Simulation summary

compound & case & functional & remark & segregation energy from the film center, negative if favorable [eV per Sm] \\
\hline
a free-standing (001) film of 6 cation layers cut from polar orthorhombic (Pca21) HfO2 & polar axis c, 1×2 cell, with 2 × (OH⁻ added on the positive face and H⁺ added on the negative face), doped with 2 Sm for Hf and 1 O vacancy per 52 Å² cell, dopants in the outermost cation layer at the polarization's negative face & one-shot HSE06 on r2SCAN+rVV10 orbitals and geometries & the same calculation in r2SCAN+rVV10 missed its lab check; the doped film is only metastable with the dopants in the middle; includes a rearrangement of a face with the dopants in the middle & -0.429 \\